Calculated properties

[DFT-PBEsol] Ti3VO6 in Pm, +2% uniaxial strain along [010], other dimensions held: near-Fermi-level density of states (DOS, window half-width ≈ 0.2 eV) = 0.451 states/eV per atom, spin polarisation near the Fermi level = -2.99 %, largest local magnetic moment (spin contribution) = 0.261 μB, strain energy = 3.890 meV per atom, σ_uniaxial (tensile > 0) = 6.233 GPa
[DFT (LDA)] ZrTiMo2Si4 in Pmm2, +2% uniaxial strain along [001]: near-Fermi-level density of states (DOS, window half-width ≈ 0.2 eV) = 0.649 states/eV per atom
[DFT-PBEsol] PdAuGe2 in Pmn2_1: near-Fermi-level density of states (DOS, window half-width ≈ 0.2 eV) = 0.387 states/eV per atom
[DFT-r2SCAN] W2PtAl5 in P4/mmm: near-Fermi-level density of states (DOS, window half-width ≈ 0.2 eV) = 0.504 states/eV per atom
[TPSS] Mg2Cu3O5 in I-4m2: near-Fermi-level density of states (DOS, window half-width ≈ 0.2 eV) = 0.691 states/eV per atom, spin polarisation near the Fermi level = -35.96 %, largest local magnetic moment (spin contribution) = 0.385 μB
[DFT (LDA)] rock-salt TiN in Fm-3m: near-Fermi-level density of states (DOS, window half-width ≈ 0.2 eV) = 0.390 states/eV per atom, ⟨v_F⟩ = 7.515 10⁵ m/s, arithmetic mean of the Voigt and Reuss shear moduli = 213.2 GPa, Hill-averaged Young's modulus = 525.0 GPa, elastic tensor component C11 = 698.3 GPa, elastic tensor component C12 = 139.6 GPa; vs expt.: shear modulus = 176.2 GPa, Young's modulus = 345 GPa, C11 = 631 GPa (cubic), C12 = 165 GPa (cubic)
[DFT-PBEsol] In2CoNiBi2 in R3m: near-Fermi-level density of states (DOS, window half-width ≈ 0.2 eV) = 0.703 states/eV per atom
[DFT-PBEsol] IrCuAl2 in P4/mmm, at 4 GPa: near-Fermi-level density of states (DOS, window half-width ≈ 0.2 eV) = 0.261 states/eV per atom, ⟨v_F⟩ = 7.195 10⁵ m/s
[DFT-PBEsol] LuYZrTa in Pmm2, -0.75% biaxial strain in the (001) plane: near-Fermi-level density of states (DOS, window half-width ≈ 0.2 eV) = 1.001 states/eV per atom, ⟨v_F⟩ = 2.537 10⁵ m/s, strain energy = 1.568 meV per atom, mean in-plane stress σ_∥ (positive = tensile) = -1.153 GPa
[DFT-PBEsol] C15 NaPt2 in Fd-3m, at 2.5 GPa: near-Fermi-level density of states (DOS, window half-width ≈ 0.2 eV) = 0.375 states/eV per atom
[DFT-PBEsol] PbGe2C in R3m, +1.6% biaxial strain in the (11-20) plane: near-Fermi-level density of states (DOS, window half-width ≈ 0.2 eV) = 0.133 states/eV per atom, strain energy = 4.761 meV per atom, mean in-plane stress σ_∥ (positive = tensile) = 2.296 GPa
[DFT-PBE] AgCoAl in I4mm, +4.5% biaxial strain in the (001) plane: near-Fermi-level density of states (DOS, window half-width ≈ 0.2 eV) = 0.516 states/eV per atom, strain energy = 25.04 meV per atom, mean in-plane stress σ_∥ (positive = tensile) = 6.037 GPa